- amorphous phase of In-Ga-Zn-O with 2:1:1 cation stoichiometry, O atom (bonded to 2 In, 1 Ga and 1 Zn; 3.19 Å from the defect) at interstitial H (charge -1; as a hydroxyl; nearest metals Ga at 2.4 Å, Zn at 2.5 Å, In at 2.6 Å, Zn at 2.7 Å and Ga at 3.1 Å): r2SCAN (remark: such values missed their lab check; a learned potential made the glass; metals trap two of the electrons, and in HSE06 such forms are almost never as stable as charge +1; includes a lasting rearrangement of the glass) NQCC C_Q for ¹⁷O 2.30 MHz, asymmetry η_Q of the quadrupole coupling tensor 0.71
- monoclinic HfO2 in P21/c, interstitial Mo, net spin 2 μB at charge +2 and 1 μB at charge +1, in a metastable form at charge +1: DD-r2SCAN + one-dimensional multiphonon theory with HSE06 coupling (remark: other routes probably dominate; depends on where the coupling is taken; such values missed their lab check badly, and real capture can be far faster) electron capture cross-section σ_n at room temperature via direct multiphonon emission, defect charge q = +2 before capture 6.9e-23 cm²
- reaction in water with HBr and W(O)₂(OH)(OW(O)₂(OH)) as reactants and W(O)₂Br(OH) and W(O)₂(OH)₂ as products, non-ionized species at 1 mol·L⁻¹ in pure water, solvent not modeled explicitly: r2SCAN-D4/SMD//B3LYP-D4 (remark: checked against only a few measurements) G(products) − G(reactants) at 25 °C -5.3 kJ/mol
- bare (0001) face of ruthenium, reaction [C5H7O2]* + Ru(dmbd)(CO)3 → [C5H7O2]Ru(dmbd)(CO)2* + CO (Ru(dmbd)(CO)3 = tricarbonyl(2,3-dimethylbutadiene)ruthenium) at a full inhibitor layer of acetylacetone (enol) (bound by Hacac → C5H7O2* + ½ H2; 2.5 per nm²), less one molecule per cell,, 1.57 nm² supercell: rev-vdW-DF2//r2SCAN+rVV10 (remark: not checked against measurements; from a constrained structure, not a true saddle; the products lie above the transition state; the top may be a constrained point on the way into the layer) E_TS − E(separated reactants) -0.18 eV
- reaction dmap* → CH3N(CH3)CH2C(CH3)O* + H* on Cu(111), dmap: 1-dimethylamino-2-propoxide: optB88-vdW//rev-vdW-DF2 (remark: the same calculation in rev-vdW-DF2 missed its lab check) forward activation barrier from the adsorbed reactant 1.22 eV
- polar orthorhombic (Pca21) HfO₂ with Si on 6.25% of the cation sites, Hf₃₀Si₂O₆₄ SQS supercell, one configuration, matched to the polar phase's (111) plane at +2% biaxial strain, own lowest-energy orientation: r2SCAN+rVV10 (remark: the best-oriented polar phase is strongly distorted) cell volume per cation 33.62 Å^3, mean of the two in-plane normal stresses (positive in tension) 4.0 GPa
- (0001) surface of β-Si₃N₄ with NH₂ and NH coverages of 6.0 and 6.0 nm⁻², N atom (in BClH2N; bonded to 2 H and B; donating an H bond to N) of the adsorbed product of the step N-BCl2* + NH3 → N-BCl(NH2)* + HCl (earlier: BCl3 binds at N-H and loses Cl as HCl), surface concentration Γ = 0.67 nm⁻²: PBEsol ΔSCF on r2SCAN+rVV10 geometries (remark: its lab check passed, but had no case like this; the product may have lower forms) N 1s binding energy (referenced to the vacuum level of the adsorbate-free surface, calibrated to one measured line) 402.50 eV, XPS chemical shift of N 1s from the substrate component 1.95 eV
- cubic nickel monoaluminide in Pm-3m, #221, tensile loading in the [211] direction, uniaxial stress state: r2SCAN transverse strain perpendicular to the loading direction and to [01-1] at 1% tensile strain -0.1 %, transverse strain perpendicular to the loading direction and to [01-1] at 2.5% tensile strain -0.3 %, transverse strain perpendicular to the loading direction and to [01-1] at 5% tensile strain -0.5 %, transverse strain perpendicular to the loading direction and to [01-1] at 7.5% tensile strain -0.6 %, transverse strain perpendicular to the loading direction and to [01-1] at 10% tensile strain -0.8 %, transverse strain perpendicular to the loading direction and to [01-1] at 12.5% tensile strain -1.0 %
- Ga-terminated GaAs(001) capped with Al₂O₃, mean line of the regular O atoms inside the amorphous Al2O3 in a stack: HSE06 ΔSCF (remark: one small model of the interface) O 1s core-level binding energy with respect to the valence band maximum of GaAs, calibrated against one experimental line 531.19 eV
- HF₂⁻ attack on cluster-modeled low-k organosilicate (Si(OH)₃-CH₃) in water with Si-C bond rupture, associative pathway, 3 additional explicit waters, etchant concentration 1 mol/L: ωB97M-V/SMD//B3LYP-D4 (remark: this method missed its lab check) Gibbs free energy of the reactant complex relative to the separated reactants at 25 °C 10.7 kJ/mol, Gibbs free energy of the first transition state (Si-F bond formation) relative to the separated reactants at 25 °C 69.2 kJ/mol, ΔG(separated reactants → intermediate adduct) at 25 °C 40.5 kJ/mol, Gibbs free energy of TS2 (Si–C bond cleavage with H transfer) relative to the separated reactants at 25 °C 148.9 kJ/mol, Gibbs free energy change from the separated reactants to the product complex at 25 °C -93.7 kJ/mol
- Chevrel-phase YMo₆Se₈, r2SCAN-relaxed structure: HSE06 ρ₀λ product along a (constant mean free path approximation) 100 ×10⁻¹⁶ Ω m², c-axis ρ₀λ figure of merit in the constant-mean-free-path approximation 26.1 ×10⁻¹⁶ Ω m², resistivity times electron mean free path (same λ for all states, from the directional mean of the conductivity) 51.5 ×10⁻¹⁶ Ω m²
- AlF₃/α-AlF₃(01-12) with one AlF₃ unit added, ligand transfer F* + HCOOH → HCOO* + HF, which hands HCOO to the added Al atom (originally bonded to 5 F), 1.92 nm² surface cell: r2SCAN+rVV10 (remark: the product has a lower form) new oxygen–aluminum bond length in the product 1.73 Å
- fcc Cu(111) / Si-terminated fluorite CoSi2(111) junction, layers bottom-up, 9:4 surface cells, max. strain 0.5%, close-packed directions parallel: LAK + Landauer transport (remark: the same calculation in r2SCAN missed its lab check on sharp joins of pure metals; an idealized interface) specific resistance (resistance × area) 1.78 fΩ m², mean reflection coefficient for electrons arriving from the bottom Cu layer 68.4 %, average reflection probability of electrons arriving from the overlying CoSi₂ 56.7 %, G/A (Landauer) 0.3515 ×10¹⁵ S/m²
- 4H-SiC in P63mc, As on Si's site next to N on C's site, 4H polytype, charge +1, spin 1/2, on the hexagonal site of C and the quasi-cubic site of Si, about Cs symmetry, nucleus: As with 3 C at 1.92 Å, part of the defect and with the most spin: PBEsol on HSE06 geometries eQV_zz/h at the ⁷⁵As nucleus -16.4 MHz, Voronoi spin population of the atom 0.334 electrons
- monoclinic InAl₇N₈ in Cm, #8, erbium-for-aluminum substitution, chemically ordered alloy, 2a site, 4 N neighbors, mean bond length 1.91 Å: r2SCAN with HSE06 band edges (remark: a further charge may be stable) maximum stable charge state 1 e, lowest stable net charge 0.00 e
- Si(111), with one H on each top Si atom, etch step (*Si)3SiH + F2(g) → (*Si)3SiF + HF(g) (F2 replacing H), 1.15 nm² cell: ωB97M-V//r2SCAN+rVV10 (remark: not checked against measurements) ΔE (separated reactants → separated products) -6.72 eV, reaction energy to the adsorbed products, referenced to the separated reactants, excluding desorption -6.83 eV, desorption energy of the product molecule 0.11 eV
- aqueous cleavage of the B-O bond of [B(OH)F2-OSiH3]⁻ (a cluster model of borosilicate glass) by water (helped by H3PO4), 3 additional explicit water molecules, 1 M etchant, dissociative pathway: ωB97M-V/C-PCM//B3LYP-D4 (remark: this method missed its lab check; no saddle was found, so a constrained structure stands in for it; in ωB97M-V/SMD it lies below a neighboring minimum, so is no barrier from that side) ΔG‡(TS2) with respect to the separated reactants for B–O bond formation at 25 °C 51.5 kJ/mol
- adlayer of CH₃O on Si-terminated PtSi(011) (axes b < a < c), surface cell area 1.58 nm²: optB88-vdW//rev-vdW-DF2 (remark: not checked against measurements; the surface itself rearranges; may be far too high, as forms that rebuild the surface were set aside) average formation energy per adsorbate at a coverage of 7.6 nm⁻², relative to gas-phase CH₄, H₂O and H₂ -0.18 eV, average formation energy per adsorbate at a coverage of 10.1 nm⁻², relative to gas-phase CH₄, H₂O and H₂ 0.19 eV, average formation energy per adsorbate at a coverage of 10.8 nm⁻², relative to gas-phase CH₄, H₂O and H₂ 0.32 eV
- loss of one H atom from adsorbed AlH₂(CH₂CHCH₂) to the Al/Ir-terminated IrAl(110) surface, leaving AlH(CH₂CHCH₂)* and H*: rev-vdW-DF2 (remark: this method puts whole depositions too far uphill; a bond is so stretched that an adsorbate may be little more than its pieces) ΔE_rxn (species adsorbed separately) -0.22 eV
- SiGe (F-43m) with N replacing 0.926% of the Si atoms (2.2×10²⁰ cm⁻³), ordered alloy, periodically repeated neutral dopants, lattice constants fixed at the undoped r2SCAN values, no SOC: TASK on r2SCAN geometries (remark: not checked against measurements) CBM weight on N 1.1 %, conduction-band-edge spin splitting ΔE_c (minority − majority) 0.014 eV
- clean Si(001)-2×1, reaction GeH4(g) → GeH3* + H* (dissociative adsorption; GeH3 goes to the Ga atom and H to the Si atom) at the two atoms of one dimer (bare Si and bare Ga), 2.36 nm² cell: transition-state theory on r2SCAN+rVV10 (remark: this method missed its lab check on barriers) log10(k/s⁻¹) from the adsorbed state at 800 °C 10.7, log10(k/s⁻¹) from the adsorbed state at 1000 °C 11.1
- amorphous Al₂O₃ with a surface OH density of 7.2 nm⁻², surface Al atom (bonded to 5 O, and to F of the adsorbate; 3.5 Å below the adsorbate-free surface's top heavy atom) beside intact adsorbed ClF3, surface concentration Γ = 0.90 nm⁻²: PBEsol ΔSCF on r2SCAN+rVV10 geometries (remark: its lab check passed, but had no case like this; one small patch, and a learned potential made the glass; the surface is metastable, as it has a lower form; at best metastable, as a reacted form is lower) XPS chemical shift of Al 2p3/2 from the substrate component 0.09 eV
- gas-phase reaction MoHCl4 → MoCl3 + HCl: transition-state theory on ωB97M-V//PBE0-D3(BJ) (remark: not checked against measurements; unsure, as CCSD(T) disagrees; spin-contaminated; the products need a change of spin) log10[k∞(200 °C)/s⁻¹] 4.9, log10[k∞(300 °C)/s⁻¹] 6.6, log10[k∞(400 °C)/s⁻¹] 7.7
- hydrogenated amorphous silicon carbonitride (SiCN:H) with 39% H (modelled as Si36N22C28H54), reaction Si-N + H2S → Si-SH + H-N of one molecule with one Si-N bond, at one 1.71 Å bond picked for a low transition state, with the attacked Si bonded to 4 N, and the leaving N to 1 H and 2 Si at angles of 112° and 127° to the bond, with the molecule beside it, before it reacts: r2SCAN+rVV10 (remark: the glass is a bond-switching model) QTAIM charge of the attacked Si center 3.08 e, Bader effective charge of the departing N atom -1.99 e, Bader charge q of the S from the incoming molecule 0.06 e, Bader charge on the transferred H atom 0.00 e